Computed values

| formula | symmetry | system | theory | remark | result |
|---|---|---|---|---|---|
| LaAu2SbAs | P4/nmm | - | r2SCAN | - | mean density of states in a window of roughly ±0.2 eV centred on EF 0.318 states/eV per atom |
| trigonal RuCo6Ag3 | P3m1 | +3.6% uniaxial strain along [1-100] | PBEsol | - | mean density of states in a window of roughly ±0.2 eV centred on EF 0.820 states/eV per atom; DOS spin polarization near EF -37.62 %; largest on-site spin moment 1.767 Bohr magnetons; ΔE vs. the undeformed cell 11.58 meV atom⁻¹; σ (uniaxial, tension positive) 7.873 GPa |
| tetragonal SrCo4P3 | P4/mmm | on the lattice of SrRh4P3 | rSCAN | - | mean density of states in a window of roughly ±0.2 eV centred on EF 0.755 states/eV per atom |
| tetragonal SrNiPb3 | I4mm | - | WC | - | mean density of states in a window of roughly ±0.2 eV centred on EF 0.417 states/eV per atom |
| Ag8Ni | I4/mmm | -1.5% biaxial strain in the (001) plane | HSE12 | - | mean density of states in a window of roughly ±0.2 eV centred on EF 0.236 states/eV per atom; ΔE vs. the undeformed cell 1.601 meV atom⁻¹; mean in-plane stress (negative in compression) -0.551 GPa |
| rhombohedral Y2RuCo3 | R-3m | - | PBEsol | - | mean density of states in a window of roughly ±0.2 eV centred on EF 1.179 states/eV per atom; DOS spin polarization near EF -32.91 %; largest on-site spin moment 0.714 Bohr magnetons; magnetocrystalline anisotropy K per atom (K > 0 for an easy axis) 0.035 meV atom⁻¹; MAE density (easy axis if positive) 0.372 MJ/m³; element-resolved orbital moment for the most magnetic element 0.057 Bohr magnetons |
| HfFe2In | P4/mmm | - | WC | - | mean density of states in a window of roughly ±0.2 eV centred on EF 1.020 states/eV per atom; average electron speed at the Fermi level 1.723 10⁵ m/s; DOS spin polarization near EF -75.52 %; largest on-site spin moment 0.681 Bohr magnetons |
| cubic WRe4Al | F-43m | - | vdW-DF-cx | - | mean density of states in a window of roughly ±0.2 eV centred on EF 0.880 states/eV per atom |
| cubic CePt4In | F-43m | +2% biaxial strain in the (001) plane | OFR2 | - | mean density of states in a window of roughly ±0.2 eV centred on EF 0.905 states/eV per atom |
| cubic Pd6Cu2B | Fm-3m | +2% biaxial strain in the (001) plane | LDA | - | mean density of states in a window of roughly ±0.2 eV centred on EF 0.623 states/eV per atom |
| tetragonal La2Ir3NiP4 | P-4m2 | +2.4% shear strain between [110] and [001] | r2SCAN | doubtful: the cells may differ in a second way, such as a distortion that only some of them made, so their differences needn't come from the stated change | mean density of states in a window of roughly ±0.2 eV centred on EF 0.537 states/eV per atom; ΔE vs. the undeformed cell 2.291 meV atom⁻¹; shear component of the stress tensor 2.061 GPa |
| rhombohedral PtSe | R-3m | - | HSE06 | - | mean density of states in a window of roughly ±0.2 eV centred on EF 0.412 states/eV per atom; average electron speed at the Fermi level 7.998 10⁵ m/s |
| cubic Mn2CoGe | F-43m | - | LDA | doubtful | mean density of states in a window of roughly ±0.2 eV centred on EF 1.088 states/eV per atom; average electron speed at the Fermi level 1.203 10⁵ m/s; DOS spin polarization near EF 60.02 %; largest on-site spin moment 2.903 Bohr magnetons |
| Fe5Mn3 | I4/mmm | - | LDA | - | mean density of states in a window of roughly ±0.2 eV centred on EF 1.304 states/eV per atom; DOS spin polarization near EF 49.05 %; largest on-site spin moment 1.973 Bohr magnetons |
| tetragonal Pt5NiZn4 | P4/mmm | - | PBEsol+SOC | - | mean density of states in a window of roughly ±0.2 eV centred on EF 0.568 states/eV per atom; largest on-site spin moment 0.544 Bohr magnetons; max. abs. orbital moment on a single atom 0.026 Bohr magnetons |
| VCd3 | Pm-3m | - | r2SCAN | - | mean density of states in a window of roughly ±0.2 eV centred on EF 0.636 states/eV per atom; average electron speed at the Fermi level 4.981 10⁵ m/s; DOS spin polarization near EF 23.19 %; Hill shear modulus 25.56 GPa; VRH Young's modulus 68.61 GPa; second-order elastic constant C11 89.40 GPa |